First-principles data

Formula	Space group	Method	Result
Y2ScAlS6	R3	r2SCAN	average Bader charge of Y 2.07 e; average Bader charge of Sc 1.88 e; average Bader charge of Al 2.36 e; average Bader charge of S -1.40 e
K2Hf(AsO4)2	P-3	r2SCAN	average Bader charge of K 0.89 e; average Bader charge of Hf 2.82 e; average Bader charge of As 2.85 e; average Bader charge of O -1.29 e
Ba3Sr2Mg2Au4	P-3m1	r²SCAN+rVV10	average Bader charge of Ba 1.20 e; average Bader charge of Sr 1.05 e; average Bader charge of Mg 1.09 e; average Bader charge of Au -1.97 e
K3Pb2PaO6	P-3m1	r2SCAN	average Bader charge of K 0.84 e; average Bader charge of Pb 1.12 e; average Bader charge of Pa 2.93 e; average Bader charge of O -1.28 e
CuF5Ru	Imm2, no. 44	r2SCAN	average Bader charge of Cu 1.22 e; average Bader charge of Ru 2.04 e; average Bader charge of F -0.65 e
C12H18N2S4	P21/c, no. 14	r²SCAN+rVV10	average Bader charge of C 0.12 e; average Bader charge of H 0.05 e; average Bader charge of N -1.27 e; average Bader charge of S 0.05 e
HfZrCo2	P4/mmm	r2SCAN	average Bader charge of Hf 1.36 e; average Bader charge of Zr 1.37 e; average Bader charge of Co -1.36 e
CuIn2MgTe4	I-42m, no. 121	r²SCAN+rVV10	average Bader charge of Cu 0.24 e; average Bader charge of Mg 1.59 e; average Bader charge of In 0.70 e; average Bader charge of Te -0.81 e
Ag2Cr2S6Ti	P-31m, no. 162	r2SCAN	average Bader charge of Ag 0.55 e; average Bader charge of Cr 1.39 e; average Bader charge of Ti 1.88 e; average Bader charge of S -0.96 e
HfNi5	P6/mmm	r2SCAN	average Bader charge of Hf 1.81 e; average Bader charge of Ni -0.36 e
Ni4O12P3Rb	Pnnm, no. 58	r²SCAN+U	average Bader charge of Rb 0.89 e; average Bader charge of Ni 1.41 e; average Bader charge of P 3.86 e; average Bader charge of O -1.51 e
Ge3V5	P63/mcm, no. 193	r2SCAN	average Bader charge of V 0.82 e; average Bader charge of Ge -1.37 e
Fe15Ni	Pm-3m, no. 221	r2SCAN	average Bader charge of Fe 0.03 e; average Bader charge of Ni -0.42 e
AgAl2Au5	Immm, no. 71	r2SCAN	average Bader charge of Ag 0.14 e; average Bader charge of Au -0.72 e; average Bader charge of Al 1.74 e
As2SSe3Sn6	C2/m, no. 12	r²SCAN+rVV10	average Bader charge of Sn 0.88 e; average Bader charge of As -0.84 e; average Bader charge of Se -0.86 e; average Bader charge of S -1.03 e
Al2Mg3Zn4	C2/m, no. 12	r2SCAN	average Bader charge of Mg 1.57 e; average Bader charge of Zn -1.18 e; average Bader charge of Al -0.01 e
HfIrMgNi	F-43m, no. 216	r2SCAN	average Bader charge of Mg 1.60 e; average Bader charge of Hf 1.65 e; average Bader charge of Ni -0.86 e; average Bader charge of Ir -2.39 e
C5H7CdCl2N3O3	P-1	r²SCAN+rVV10	average Bader charge of Cd 1.26 e; average Bader charge of C 0.94 e; average Bader charge of O -1.26 e; average Bader charge of N -1.33 e; average Bader charge of H 0.45 e; average Bader charge of Cl -0.67 e
PdRuSn2Ta2	I-42d, no. 122	r2SCAN	average Bader charge of Ta 1.31 e; average Bader charge of Ru -1.40 e; average Bader charge of Pd -1.43 e; average Bader charge of Sn 0.10 e
CdGa4MnS8	P-4, no. 81	r2SCAN	average Bader charge of Cd 0.94 e; average Bader charge of Mn 1.25 e; average Bader charge of Ga 1.32 e; average Bader charge of S -0.93 e
BiInS5Sn2	Cmc21, no. 36	r²SCAN+rVV10	average Bader charge of Bi 1.34 e; average Bader charge of In 1.30 e; average Bader charge of Sn 1.08 e; average Bader charge of S -0.96 e
AsIrSc	P-62m, no. 189	r2SCAN	average Bader charge of Sc 1.59 e; average Bader charge of Ir -0.88 e; average Bader charge of As -0.70 e
Ba2O5Te	C2, no. 5	r2SCAN	average Bader charge of Ba 1.63 e; average Bader charge of Te 3.23 e; average Bader charge of O -1.30 e
AgCuSn2Sr	I-4m2, no. 119	r2SCAN	average Bader charge of Sr 1.41 e; average Bader charge of Cu -0.24 e; average Bader charge of Ag -0.47 e; average Bader charge of Sn -0.35 e